Simulation summary

crystal & space group & theory & remark & highest-frequency Γ mode without LO–TO splitting [cm^-1] \\
\hline
Sc2PtPdGa4 & Amm2 & PBEsol & without LO-TO splitting & 241 \\
Au5Ag4Al & P4/mmm, no. 123 & PET-MAD-S 1.6 (machine-learned potential) & without LO-TO splitting & 270 \\
Ag5Al2 & I4/mmm, no. 139 & PBEsol & without LO-TO splitting & 247 \\
Te2As2Se & R-3m, no. 166 & rVV10 & without LO-TO splitting & 203 \\
HfZrGa2 & I4_1md, no. 109 & PBEsol & without LO-TO splitting & 258 \\
Mn3FeNi2 & P4/mmm & r²SCAN & doubtful: it relaxed to a cell whose proportions differ from the given one's by over 8%; without LO-TO splitting & 293 \\
FeBi2HfO6 & P2_1/c, no. 14 & PET-OMat-S (machine-learned potential) & without LO-TO splitting & 623 \\
Ti2V2C3 & C2/m, no. 12 & PET-OMat-S (machine-learned potential) & without LO-TO splitting & 701 \\
V2Co2Zn & P4/mbm & MACE-MPA-0 (machine-learned potential) & without LO-TO splitting & 266 \\
Zr2Ni2GeSb & I-42d, no. 122 & PBEsol & without LO-TO splitting & 257 \\
Mg2Pd3As2 & C2/m, no. 12 & PBEsol & without LO-TO splitting & 272 \\
Cd2Zn3SSe4 & C2, no. 5 & PET-OMAD-S (machine-learned potential) & without LO-TO splitting & 300 \\
Y3Sc7 & C2/m & PBEsol & without LO-TO splitting & 194 \\
In2GeSTe2 & P3m1, no. 156 & PET-OMAD-S (machine-learned potential) & without LO-TO splitting & 175 \\
Ba3SnCl2 & Immm, no. 71 & PET-OMat-S (machine-learned potential) & without LO-TO splitting & 120 \\
RhAl4Ge & I4_1/amd, no. 141 & MACE-MPA-0 (machine-learned potential) & without LO-TO splitting & 329 \\
Y2PdGe2 & P4/mbm, no. 127 & PBEsol & without LO-TO splitting & 238 \\
RhCoZnAl & F-43m, no. 216 & PBEsol & without LO-TO splitting & 321 \\
Sc2SeS & R3m & PET-OMat-S (machine-learned potential) & without LO-TO splitting & 337 \\
Ba2IrO6 & Fm-3m, no. 225 & SevenNet-l3i5 (machine-learned potential) & without LO-TO splitting & 671 \\
Ba2SrIn2As4 & C2/m, no. 12 & PET-OMAD-S (machine-learned potential) & without LO-TO splitting & 204 \\
InBiO4 & Cmmm, no. 65 & MACE-MPA-0 (machine-learned potential) & without LO-TO splitting & 595 \\
RbBeI3 & C2/m & PBEsol & without LO-TO splitting & 469 \\
Ti6MoCu & I4/mmm, no. 139 & EAM (force field) & doubtful: it relaxed to a cell whose proportions differ from the given one's by over 8%; without LO-TO splitting & 280 \\